When ordered Zr₀.₅Hf₀.₅O₂ (P2₁/c) (-2.25% [001] uniaxial strain) is calculated with DFT-r2SCAN (remark: without LO-TO splitting), the maximum zone-center phonon frequency (no LO-TO splitting) is 796 1/cm.